{"compound": "AgIn2", "space_group": "I4/mmm", "system": "started as I4/mmm", "method": "WC", "near-Fermi-level density of states (DOS, window half-width ≈ 0.2 eV) [states/eV per atom]": 0.435, "⟨v_F⟩ [10⁵ m/s]": 11.47}
{"compound": "O3-lithium nickelate", "method": "PBE", "near-Fermi-level density of states (DOS, window half-width ≈ 0.2 eV) [states/eV per atom]": 0.603, "⟨v_F⟩ [10⁵ m/s]": 1.592, "electron spin polarization in an energy window around E_F [%]": 99.99, "highest spin magnetic moment among all atomic sites [μB]": 0.771}
{"compound": "AgCuNiAl", "space_group": "F-43m, #216", "method": "PBE", "near-Fermi-level density of states (DOS, window half-width ≈ 0.2 eV) [states/eV per atom]": 0.428, "⟨v_F⟩ [10⁵ m/s]": 8.019}
{"compound": "ruthenium metal", "space_group": "Fm-3m, #225", "method": "PBE", "near-Fermi-level density of states (DOS, window half-width ≈ 0.2 eV) [states/eV per atom]": 1.116, "⟨v_F⟩ [10⁵ m/s]": 6.652}
{"compound": "Ga4C", "space_group": "P-43m, #215", "system": "external pressure of 6 GPa", "method": "r2SCAN", "near-Fermi-level density of states (DOS, window half-width ≈ 0.2 eV) [states/eV per atom]": 0.294}
{"compound": "CsCl-type lithium auride", "space_group": "Pm-3m, #221", "system": "biaxially strained by +3% in the (111) plane", "method": "AM05", "near-Fermi-level density of states (DOS, window half-width ≈ 0.2 eV) [states/eV per atom]": 0.231, "⟨v_F⟩ [10⁵ m/s]": 11.34, "energy relative to the unstrained structure [meV/atom]": 12.87, "mean in-plane normal stress in the tension-positive convention [GPa]": 4.382}
{"compound": "NbMoCo6", "space_group": "P-6m2, #187", "method": "PBEsol", "near-Fermi-level density of states (DOS, window half-width ≈ 0.2 eV) [states/eV per atom]": 0.993, "highest spin magnetic moment among all atomic sites [μB]": 0.242}
{"compound": "V3Sb2Se3", "space_group": "P-62m", "system": "+2.4% uniaxial strain along [0001], other dimensions held", "method": "PBEsol", "near-Fermi-level density of states (DOS, window half-width ≈ 0.2 eV) [states/eV per atom]": 0.787, "electron spin polarization in an energy window around E_F [%]": 56.54, "highest spin magnetic moment among all atomic sites [μB]": 1.239, "energy relative to the unstrained structure [meV/atom]": 2.931, "axial stress under uniaxial loading (tensile positive) [GPa]": 2.012}
{"compound": "fcc tin", "method": "PBEsol+SOC", "near-Fermi-level density of states (DOS, window half-width ≈ 0.2 eV) [states/eV per atom]": 0.528, "⟨v_F⟩ [10⁵ m/s]": 14.88}
{"compound": "RuCo", "space_group": "Pm", "system": "+1.5% biaxial strain in the (001) plane", "method": "AM05", "near-Fermi-level density of states (DOS, window half-width ≈ 0.2 eV) [states/eV per atom]": 1.402, "electron spin polarization in an energy window around E_F [%]": -10.96, "highest spin magnetic moment among all atomic sites [μB]": 1.474}
{"compound": "selenium", "space_group": "C2/m, #12", "system": "external pressure of 4.5 GPa", "method": "WC", "remark": "doubtful", "near-Fermi-level density of states (DOS, window half-width ≈ 0.2 eV) [states/eV per atom]": 0.132}
{"compound": "CoNiSi4", "space_group": "P4/mmm", "method": "AM05", "near-Fermi-level density of states (DOS, window half-width ≈ 0.2 eV) [states/eV per atom]": 0.181}